Simulation summary

[HSE06 hybrid DFT] FePd2Al3 (P-3m1) (remark: not the ground state): density of states within about 0.4 eV of the Fermi level = 0.242 states/eV per atom, spin polarisation near the Fermi level = -14.29 %, largest spin moment on one atom = 2.758 μB
[HSE06 hybrid DFT] Al4NP3 (R3m): transverse speed of sound in a polycrystal = 4.378 km/s, elastic Debye temperature = 557.6 K
[vdW-DF] sulvanite-type Cu₃VTe₄: calculated band gap = 0.6 eV
[r2SCAN+SOC] trigonal Ta₃TiV₂C₆ (#156): volume = 10 Å³ per atom
[GGA-PBEsol] orthorhombic ZrTiGe₂O₈ (#71), P = 5 GPa: volume = 10 Å³ per atom
[GGA-PBEsol] rhombohedral La₂PtS (#166): energy of formation = -1.6 eV per atom
[r2SCAN meta-GGA] cubic MgScAg₂ (#225): energy of formation = -0.3 eV per atom
[GGA-PBEsol] Ti2PtNiGe2 (P-4m2) (remark: without LO-TO splitting): top optical phonon = 295 cm⁻¹
[r2SCAN meta-GGA] rhombohedral Sc₂InAlN₄ (#160): hole mass (harmonic mean over directions) = 0.631 m_e
[DFT-LDA] VSb4 (C2/c) (remark: doubtful: it includes the strain energy of another functional's geometry): energy of formation = 0.1 eV per atom
[HSE12s] cubic LiYPdSn (#216): calculated band gap = 0.3 eV
[GGA-PBEsol] tetragonal Hg₂SnPbAs₄ (#121): density of states within about 0.2 eV of the Fermi level = 0.182 states/eV per atom, shear modulus (Hill average) = 18.39 GPa, Young's modulus (Hill average) = 49.43 GPa, elastic constant C11 = 69.03 GPa, elastic constant C12 = 44.19 GPa, elastic constant C13 = 45.35 GPa
[HSE06 hybrid DFT] tetragonal BaSc₂Y (#123): volume = 35 Å³ per atom
[optB86b-vdW] monoclinic Ti₆C₅ (#12): calculated band gap = 0.0 eV
[GGA-PBEsol] orthorhombic Zr₂Cu₄Si₃Ge (#38) (remark: doubtful: it relaxed to a cell whose proportions differ from the given one's by over 8%): volume = 14 Å³ per atom
[HSE06+D3(BJ)] rhombohedral ZnSiSe₃ (#148): volume = 20 Å³ per atom